First-principles data

The point defect Ge_{Ga} in Mo₂GaC MAX phase (space group P6₃/mmc, #194) (1 in 8) was studied in DFT (LDA), where its density of states within about 0.4 eV of the Fermi energy equals 0.578 states/eV per atom.
Within DFT-PBEsol, the point defect Ce_{La} in CaLa₂CoBi intermetallic (space group P2/m, #10) (1 in 12) is found to have a density of states within about 0.4 eV of the Fermi energy of 0.727 states/eV per atom.
the copper silver lead telluride Cu₃AgPb₂Te₆ (space group P1, #1) was studied in DFT-HSE06, where its density of states within about 0.4 eV of the Fermi energy equals 0.317 states/eV per atom.
Within WC, the magnesium aluminum niobium carbide Mg₂AlNb₆C₃ (space group Cm, #8) is found to have a density of states within about 0.4 eV of the Fermi energy of 0.474 states/eV per atom.
Within DFT-PBEsol, a neutral Fe-on-Mn antisite in Ti2MnFeRh2Al2 (space group P-4m2) (32-atom cell) is found to have a density of states within about 0.4 eV of the Fermi energy of 0.628 states/eV per atom, a spin polarization near EF of -39.26 %, a net magnetic moment of the simulation cell (spin only) of 2.442 μB and a maximum local spin moment of 0.897 μB.
Within DFT-PBEsol, the point defect v_{Y}⁰ in YVOSe₂ (space group C2/m, #12) (30-atom cell) is found to have a density of states within about 0.4 eV of the Fermi energy of 0.531 states/eV per atom, a spin polarization near EF of 86.21 %, a net magnetic moment of the simulation cell (spin only) of 9.144 μB and a maximum local spin moment of 1.593 μB.
Hf5Te4 (space group I4/m) was studied in DFT-PBEsol, where its density of states within about 0.4 eV of the Fermi energy equals 0.552 states/eV per atom.
Sn substituting for In in Pd3Cu3In2 (space group Pmmm) (1 in 8) was studied in DFT-HSE06, where its density of states within about 0.4 eV of the Fermi energy equals 0.277 states/eV per atom.
The point defect V_{Zr}⁰ in yttrium zirconium antimonide YZrSb (space group I4/mmm, #139) (30-atom cell) was studied in r2SCAN+SOC, where its density of states within about 0.4 eV of the Fermi energy equals 0.908 states/eV per atom.
Within DFT-PBEsol, MgRhPtAl (space group F-43m) is found to have a density of states within about 0.4 eV of the Fermi energy of 0.399 states/eV per atom.
Within HISS, the point defect Nb_{Ta} (site 2 of 2) in zirconium titanium tantalum silicide ZrTiTa₂Si₈ (space group Pmm2, #25) (1 in 8) is found to have a density of states within about 0.4 eV of the Fermi energy of 0.307 states/eV per atom.
Within DFT-r2SCAN, the point defect Na_{Ca} in Ca₂Zn₃InGa₄ intermetallic (space group C222, #21) (1 in 6) is found to have a density of states within about 0.4 eV of the Fermi energy of 0.298 states/eV per atom.
HfTiZn₂ intermetallic (space group Fm3̄m, #225) was studied in DFT-HSE06, where its density of states within about 0.4 eV of the Fermi energy equals 0.353 states/eV per atom.
The point defect V_{In}⁰ in Pd₅In intermetallic (space group R32, #155) (24-atom cell) was studied in DFT-r2SCAN, where its density of states within about 0.4 eV of the Fermi energy equals 1.308 states/eV per atom.
Within DFT-HSE06, the yttrium ruthenium silver carbide Y₂RuAgC (space group P4/mmm, #123) is found to have a density of states within about 0.4 eV of the Fermi energy of 0.374 states/eV per atom.
Within OFR2, the niobium chromium boride Nb₂CrB₂ (space group P4/mbm, #127) is found to have a density of states within about 0.4 eV of the Fermi energy of 0.342 states/eV per atom.
Within SOGGA, Y₅Ir₂Ga intermetallic (space group Fmmm, #69) is found to have a density of states within about 0.4 eV of the Fermi energy of 0.950 states/eV per atom.
The point defect Cr_{Fe} (13-fold site) in epsilon-Fe₅Al₈ (1 in 10) was studied in MS-PBEl, where its density of states within about 0.4 eV of the Fermi energy equals 0.407 states/eV per atom, its spin polarization near EF equals -30.41 % and its maximum local spin moment equals 2.452 μB.
Within DFT-PBEsol, CaMgSc₂Zn₄ intermetallic (space group R3̄m, #166) is found to have a density of states within about 0.4 eV of the Fermi energy of 0.547 states/eV per atom.
In substituting for Si in Ca2Pt6Si3 (space group P31m) (1 in 9) was studied in BEEF-vdW, where its density of states within about 0.4 eV of the Fermi energy equals 0.407 states/eV per atom.
The point defect P_{As} in uranium copper arsenide UCu₂As₂ (space group P3̄m1, #164) (1 in 18) was studied in DFT-PBEsol, where its density of states within about 0.4 eV of the Fermi energy equals 1.013 states/eV per atom, its spin polarization near EF equals 90.79 %, its net magnetic moment of the simulation cell (spin only) equals 18 μB and its maximum local spin moment equals 1.835 μB.
the tantalum nickel sulfide Ta₉Ni₂S₆ (space group P6̄2m, #189) was studied in DFT-r2SCAN, where its density of states within about 0.4 eV of the Fermi energy equals 0.420 states/eV per atom.
The point defect Ta_{Sc} in cubic ScN (1 in 16) was studied in DFT-r2SCAN, where its density of states within about 0.4 eV of the Fermi energy equals 0.117 states/eV per atom.
Within DFT-HSE06, Pd₅Ag₄ intermetallic (space group I4/mmm, #139) is found to have a density of states within about 0.4 eV of the Fermi energy of 0.390 states/eV per atom.